Calculated properties

formula	symmetry	system	theory	remark	result	experiment
tetragonal MgTiO₃ (magnesium titanate)	No. 99	-	r2SCAN+D3(BJ)-ATM	-	wavenumber of the lowest-lying optical phonon at the Brillouin zone centre (negative if imaginary) 104.0 1/cm; ε_∞ (isotropic average) 3.849; n_avg (long-wavelength limit, mean over directions) 1.962; birefringence (n_e − n_o) -0.051	MgTiO3 (geikielite (hexagonal), R-3): refractive index = 2.19 (mean index)
orthorhombic Co₂Si₂TiV	No. 26	uniaxial strain ε = +2.4% along [001]	PET-OMat-S (machine-learned potential)	-	energy difference ΔE with respect to the unstrained lattice 4.349 meV per atom; uniaxial stress σ (positive in tension) 4.756 GPa	-
SnGeBi4Te8	-	sheet	DFT-PBEsol	-	unit cell dimension a 4.300 Å; length of lattice vector b 7.461 Å; mean nearest-neighbour distance 3.005 Å; distance between the outermost atomic planes 11.25 Å; distance from tellurium to the closest atom in its first coordination shell 2.780 Å; maximum distance from Te to its first-shell neighbors 3.302 Å	-
Ga4AlP5	Cm	-	DFT-PBEsol	doubtful	electron effective mass 0.34 m_e	-